Calculated properties

monoclinic Bi2(TeO3)3 (space group P2_1/c) by r2SCAN with spin-orbit coupling => r²SCAN spin-splitting energy ΔE at the VBM 0.000 meV, VBM k-linear spin-splitting strength (r2SCAN+SOC) 0.00 eV Å, Rashba-like share of the spin pattern at the top of the valence band (r2SCAN meta-GGA) 0.00 %, conduction-band-edge spin splitting calculated with r²SCAN 0.000 meV, CBM k-linear spin-splitting strength (r2SCAN+SOC) 0.00 eV Å
rhombohedral In6WO12 (space group R-3) by r2SCAN with spin-orbit coupling => r²SCAN spin-splitting energy ΔE at the VBM 0.000 meV, VBM k-linear spin-splitting strength (r2SCAN+SOC) 0.00 eV Å, Rashba-like share of the spin pattern at the top of the valence band (r2SCAN meta-GGA) 0.00 %, conduction-band-edge spin splitting calculated with r²SCAN 0.000 meV, CBM k-linear spin-splitting strength (r2SCAN+SOC) 0.00 eV Å
monoclinic Cu2CdSnSe2S2 (space group C2) by r2SCAN with spin-orbit coupling => r²SCAN spin-splitting energy ΔE at the VBM 13 meV, VBM k-linear spin-splitting strength (r2SCAN+SOC) 0.42 eV Å, Rashba-like share of the spin pattern at the top of the valence band (r2SCAN meta-GGA) 38 %, r2SCAN share of the spin texture along one axis near the VBM 81 %, r2SCAN overall share of valence-band-edge spins along a single axis 81 %
Sr3SbBO3 (space group P63/mmc) by r2SCAN with spin-orbit coupling => r²SCAN spin-splitting energy ΔE at the VBM 0.000 meV, VBM k-linear spin-splitting strength (r2SCAN+SOC) 0.00 eV Å, Rashba-like share of the spin pattern at the top of the valence band (r2SCAN meta-GGA) 0.00 %, conduction-band-edge spin splitting calculated with r²SCAN 0.000 meV, CBM k-linear spin-splitting strength (r2SCAN+SOC) 0.00 eV Å
hexagonal CsCd(NO3)Br2 (space group P6_3/mmc) by r2SCAN with spin-orbit coupling => r²SCAN spin-splitting energy ΔE at the VBM 0.000 meV, VBM k-linear spin-splitting strength (r2SCAN+SOC) 0.00 eV Å, Rashba-like share of the spin pattern at the top of the valence band (r2SCAN meta-GGA) 0.00 %, conduction-band-edge spin splitting calculated with r²SCAN 0.000 meV, CBM k-linear spin-splitting strength (r2SCAN+SOC) 0.00 eV Å
cubic ReGa26As27 (space group F-43m) by r2SCAN with spin-orbit coupling => r²SCAN spin-splitting energy ΔE at the VBM 9 meV, VBM k-linear spin-splitting strength (r2SCAN+SOC) 0.29 eV Å, Rashba-like share of the spin pattern at the top of the valence band (r2SCAN meta-GGA) 0.00 %, r2SCAN share of the spin texture along one axis near the VBM 50 %, r2SCAN overall share of valence-band-edge spins along a single axis 33 %
tetragonal Pb2BrClF2 (space group P4mm) by r2SCAN with spin-orbit coupling => r²SCAN spin-splitting energy ΔE at the VBM 81 meV, VBM k-linear spin-splitting strength (r2SCAN+SOC) 0.28 eV Å, Rashba-like share of the spin pattern at the top of the valence band (r2SCAN meta-GGA) 73 %, r2SCAN share of the spin texture along one axis near the VBM 95 %, r2SCAN overall share of valence-band-edge spins along a single axis 50 %
tetragonal HgCdTe2 (space group P-4m2) by r2SCAN with spin-orbit coupling => r²SCAN spin-splitting energy ΔE at the VBM 3 meV, conduction-band-edge spin splitting calculated with r²SCAN 0.000 meV, CBM k-linear spin-splitting strength (r2SCAN+SOC) 0.82 eV Å, r2SCAN Rashba fraction of the CBM spin texture 0.00 %, single-axis share of the spin texture at the conduction band minimum in r²SCAN 50 %
orthorhombic BaGa2Se4 (space group Cccm) by r2SCAN with spin-orbit coupling => r²SCAN spin-splitting energy ΔE at the VBM 0.000 meV, VBM k-linear spin-splitting strength (r2SCAN+SOC) 0.00 eV Å, Rashba-like share of the spin pattern at the top of the valence band (r2SCAN meta-GGA) 0.00 %, conduction-band-edge spin splitting calculated with r²SCAN 0.000 meV, CBM k-linear spin-splitting strength (r2SCAN+SOC) 0.00 eV Å
orthorhombic Bi2GeO5 (space group Cmc2_1) by r2SCAN with spin-orbit coupling => r²SCAN spin-splitting energy ΔE at the VBM 0.000 meV, VBM k-linear spin-splitting strength (r2SCAN+SOC) 0.08 eV Å, Rashba-like share of the spin pattern at the top of the valence band (r2SCAN meta-GGA) 61 %, r2SCAN share of the spin texture along one axis near the VBM 99 %, r2SCAN overall share of valence-band-edge spins along a single axis 99 %
trigonal Sr7GeTa32O88 (space group P312) by r2SCAN with spin-orbit coupling => r²SCAN spin-splitting energy ΔE at the VBM 1 meV, conduction-band-edge spin splitting calculated with r²SCAN 129 meV, CBM k-linear spin-splitting strength (r2SCAN+SOC) 0.46 eV Å, r2SCAN Rashba fraction of the CBM spin texture 5 %, single-axis share of the spin texture at the conduction band minimum in r²SCAN 100 %
hexagonal La3CuSiS7 (space group P6_3) by r2SCAN with spin-orbit coupling => r²SCAN spin-splitting energy ΔE at the VBM 20 meV, conduction-band-edge spin splitting calculated with r²SCAN 0.000 meV, valley splitting at the valence band maximum (r2SCAN) 20 meV